DFT results

crystal & space group & case & functional & electron affinity χ [eV] \\
\hline
AlPO$_4$(001) & P2$_1$, #4 & 4.5 Å film & PBE & 2.73 \\
wurtzite AlP(11$\bar{2}$0) & - & 9.7 Å film & PBEsol & 4.00 \\